Simulation summary

Compound	Symmetry	Case	measured	Method	Remark	Formation energy from the elements [eV/atom]
Ni3PtFe4	Cmmm, no. 65	-	-	GGA-PBE	-	-0.11
NbHfO4	P-4m2, no. 115	-	-	r2SCAN meta-GGA	doubtful: it includes the strain energy of another functional's geometry	-3.16
Ti6CrC4Ge	P-6m2, no. 187	-	-	PET-OMat-S (machine-learned potential)	-	-0.69
ZrLi8O6	R-3, no. 148	-	formation enthalpy = -3564.8 kJ/mol (298 K)	revTPSS	doubtful: it includes the strain energy of another functional's geometry	-2.25
Cr5MnSb3	Imm2	-	-	GGA-PBE	-	0.31
Mo3WSe8	Imm2	-	-	r2SCAN+rVV10	-	-0.72
SnGe2Se2Te	P3m1, no. 156	-	-	DFT-LDA	-	-0.21
TiAl2BaO6	P4/mmm, no. 123	-	-	MACE-MPA-0 (machine-learned potential)	-	-2.66
CuNi	P-6m2	-	-	GGA-PBEsol	-	0.02
SrCu2TiSe4	Ama2	-	-	GGA-PBEsol	-	-0.92
SnSbF	P-6m2	-	-	PBE+D3(BJ)	-	-0.81
Cr2TiHfN4	P2/m, no. 10	-	-	r2SCAN meta-GGA	doubtful: it includes the strain energy of another functional's geometry	-1.38
CdMg2Cu3P4	P-42m, no. 111	-	-	PET-OMat-S (machine-learned potential)	-	-0.08
Ti2SnBaO6	P4/mmm, no. 123	-	-	r2SCAN meta-GGA	doubtful: it includes the strain energy of another functional's geometry	-2.89
Li2SeO	P-6m2, no. 187	-	-	GGA-PBE	-	-0.94
YAlO3 (yttrium monoaluminate)	R32, no. 155	-	YAlO3 (perovskite, Pnma): formation enthalpy = -1813.4 kJ/mol (298 K)	DFT-LDA	-	-3.66
Nb2HfN3	P2/m, no. 10	-	-	GGA-PBE	-	-1.26
Co3Hf3Ge2Si	P-62m, no. 189	-	-	GGA-PBEsol	-	-0.77
griceite (lithium fluoride)	-	-	formation enthalpy = -616 kJ/mol (298.15 K)	GGA-PBE	-	-2.96
TiVO4	I-4m2	-	-	revTPSS	doubtful: it includes the strain energy of another functional's geometry	-2.60
Zn3InGaO6	R3m	-	-	r2SCAN+D3(BJ)	-	-1.81
Ga2Cu3ScO6	C2/m, no. 12	-	-	SevenNet-0+D3(BJ) (machine-learned potential)	-	-1.71
InAuSSe	I212121, no. 24	-	-	PBEsol+D3	doubtful: it includes the strain energy of another functional's geometry	-0.27
Co4Ru2MoW	Amm2, no. 38	-	-	BLYP	-	-0.07
W2HfN3	P-3m1, no. 164	-	-	GGA-PBEsol	-	-0.61
HgZnCd2Mg2Te6	P1, no. 1	-	-	DFT-LDA	-	-0.48
ordered InP0.2As0.8	Cm, no. 8	-	-	PBE+D3	doubtful: it includes the strain energy of another functional's geometry	-0.25
PbPd4Si	Pmmn, no. 59	-	-	GGA-PBE	-	-0.35
Ni2RuCoGe4	Pm, no. 6	-	-	PET-OMat-S (machine-learned potential)	-	-0.25
ordered Si0.5Ge2.5Sb4	Pm, no. 6	-	-	PET-OMat-S (machine-learned potential)	-	0.25
Mn8Zr3Si	P3m1, no. 156	ferromagnetic	-	GGA-PBEsol	-	-0.25
Na2TeCl3Br3	R3m, no. 160	-	-	DFT-LDA	doubtful: it includes the strain energy of another functional's geometry	-1.14